formula, symmetry, case, theory, conduction band minimum below the vacuum level [eV]
(010)-oriented ZnSiAsP surface, Cc, "top layer SiP, then ZnAs, from the bulk band edges", HSE06, 3.81
La2MgPtO6, P21/c, "(111) surface, ending in O over 3 O, from the bulk band edges", r2SCAN, 2.91
(111)-oriented Cd2Ba2Sb3 surface, C2/m, "top layer Ba, then Cd, from the bulk band edges", HSE06, 2.61
YSc3O6, P21/m, "(10-1) surface, ending in ScO over O, from the bulk band edges", HSE06, 3.44
(100)-oriented BiAgF4 surface, P4/mmm, "top layer half a layer of AgF2, then BiF2, from the bulk band edges", r2SCAN, 4.10
La2SnS5, Pbam, "(100) surface, ending in S over S and La, from the bulk band edges", r2SCAN, 5.60
(001)-oriented ordered ZnGe0.5Si0.5P2 surface, I-4, "top layer half a layer of P, then ZnGe, from the bulk band edges", r2SCAN, 4.28
(10-2)-oriented Sb3AsTe6 surface, P21/m, "top layer Te, then Te and Te, from the bulk band edges", r2SCAN+rVV10, 4.51